LaRhGeSi (P21/m) by r2SCAN meta-GGA → states at the Fermi level 0.51 per eV per atom
tetragonal Pd2AsO6 (P4_2/mnm) by r2SCAN meta-GGA → states at the Fermi level 0.18 per eV per atom
monoclinic intermetallic Zr2Ti2Co (C2/m) by r2SCAN meta-GGA → states at the Fermi level 1.22 per eV per atom
tetragonal intermetallic ScMg2 (I4/mmm) by r2SCAN meta-GGA → states at the Fermi level 0.72 per eV per atom
Ti6AuSb2 (P-62m) by r2SCAN meta-GGA → states at the Fermi level 0.74 per eV per atom
tetragonal intermetallic ScFePt6 (P4/mmm) by r2SCAN meta-GGA → states at the Fermi level 0.63 per eV per atom
tetragonal intermetallic Mg6AuZn (I4/mmm) by r2SCAN meta-GGA → states at the Fermi level 0.32 per eV per atom
monoclinic ScZr5C6 (scandium zirconium carbide) (C2/m) by r2SCAN meta-GGA → states at the Fermi level 0.24 per eV per atom
ZrNiAl-type YPdAl by r2SCAN meta-GGA → states at the Fermi level 0.67 per eV per atom
tetragonal intermetallic Nb4MnRh5 (P4/mmm) by r2SCAN meta-GGA → states at the Fermi level 0.77 per eV per atom
tetragonal intermetallic NiAu4Zn2 (I4/mmm) by r2SCAN meta-GGA → states at the Fermi level 0.22 per eV per atom
monoclinic intermetallic NbNi4Al (C2/m) by r2SCAN meta-GGA → states at the Fermi level 0.77 per eV per atom
Au4GaAl (P4/mmm) by r2SCAN meta-GGA → states at the Fermi level 0.26 per eV per atom
TiCuP (Pnma) by r2SCAN meta-GGA → states at the Fermi level 0.22 per eV per atom
orthorhombic Ba7In2P2 (barium indium phosphide) (Cmmm) by r2SCAN meta-GGA → states at the Fermi level 0.49 per eV per atom
monoclinic intermetallic Fe3Ni2Rh2 (C2/m) by r2SCAN meta-GGA → states at the Fermi level 0.72 per eV per atom
orthorhombic intermetallic LaCoGa2 (Cmmm) by r2SCAN meta-GGA → states at the Fermi level 0.58 per eV per atom
tetragonal intermetallic SrCoZn2Ga (P4/mmm) by r2SCAN meta-GGA → states at the Fermi level 0.32 per eV per atom
tetragonal Pd5HgAs (palladium mercury arsenide) (P4/mmm) by r2SCAN meta-GGA → states at the Fermi level 0.35 per eV per atom
Sc2Mn2Ge2C (C2/m) by r2SCAN meta-GGA → states at the Fermi level 0.43 per eV per atom
orthorhombic Ca3Pt2Ge3 (calcium platinum germanide) (Cmcm) by r2SCAN meta-GGA → states at the Fermi level 0.46 per eV per atom
tetragonal La2Rh4InSb3 (lanthanum rhodium indium antimonide) (P-4m2) by r2SCAN meta-GGA → states at the Fermi level 0.55 per eV per atom
orthorhombic intermetallic Ti12Al3Sn (Pmmm) by r2SCAN meta-GGA → states at the Fermi level 1.08 per eV per atom
tetragonal intermetallic TiMnAl2 (P4/mmm) by r2SCAN meta-GGA → states at the Fermi level 0.58 per eV per atom